interface between Al$_{0.9}$Hf$_{0.1}$O$_{1.13}$N$_{0.28}$ and Si by dielectric-dependent PBE0 (remark: a learned potential made the glass; this method failed its lab check) => calculated band gap of the dielectric 5.709 eV
orthorhombic AlGaN$_{2}$(010) [wurtzite (10-10)]/trigonal SrZn$_{2}$P$_{2}$(10$\bar{1}$1) junction by r2SCAN+rVV10 with HSE06 band edges => valence band discontinuity ΔE$_{v}$ (positive if higher in AlGaN$_{2}$) -1.92 eV, conduction band discontinuity ΔE$_{c}$ (positive if higher in AlGaN$_{2}$) 1.02 eV
InP(110)–Au interface by DFT-r2SCAN => interfacial energy 0.51 J m-2
hexagonal AlB$_{2}$(10$\bar{1}$1)/ferroelectric orthorhombic HfO$_{2}$(110) by r2SCAN+rVV10 with HSE06 band edges (remark: this method failed a lab check: a barrier's change between two metals on one substrate) => n-type SBH 1.54 eV, p-type SBH 4.50 eV